First-principles data

[hybrid DFT (HSE06)] delafossite PdCoO2 (space group R-3m, no. 166): volume = 10.2 Å3/atom